Calculated properties

transition-state theory on ωB97M-V//r²SCAN+rVV10 predicts that benzotriazole adsorbed on amorphous Si3N4 with surface densities of 4.3 NH2 and 4.3 NH per nm² (supercell area 1.16 nm², p_gas = 10 Pa) (remark: not checked against measurements; one patch of a glass that a learned potential made; the slab has a lower form) has a log10 θeq of the intact molecule at 250 °C, neglecting reactions of -2.9. transition-state theory on rev-vdW-DF2//r²SCAN+rVV10 predicts that MoO2Cl2 adsorbed on a full inhibitor layer of aniline (bound by aniline → aniline*; 0.9 per nm²) on amorphous Al2O3 with 7.2 × 10¹⁴ F atoms/cm² (supercell area 1.11 nm², p_gas = 10 Pa) (remark: not checked against measurements; one patch of a glass that a learned potential made; the slab has a lower form; with estimated vibrations) has a log10 θeq of the intact molecule at 400 °C, neglecting reactions of -7.9. transition-state theory on optB88-vdW//r²SCAN+rVV10 gives tetrakis(dimethylamido)hafnium adsorbed on a full inhibitor layer of 1,2,4-triazole (bound by triazole + OH* → C2H2N3* + H2O; 3.4 per nm²) on a-SiO2 with an OH site density of 4.1 sites/nm² (supercell area 1.45 nm², p_gas = 10 Pa) (remark: not checked against measurements; one patch of a glass that a learned potential made; the slab has a lower form; with estimated vibrations) a log10 θeq of the intact molecule at 250 °C, neglecting reactions of -6.2. transition-state theory on r²SCAN+rVV10 gives RuO4 adsorbed on a full inhibitor layer of 1,2,4-triazole (bound by triazole → C2H2N3* + ½ H2; 5.4 per nm²), less one molecule per cell, on Cu(111) (clean surface) (supercell area 1.48 nm², p_gas = 10 Pa) (remark: not checked against measurements; the inhibitors move aside, over an unknown barrier; with estimated vibrations) a log10 θeq of the intact molecule at 250 °C, neglecting reactions of 0.0.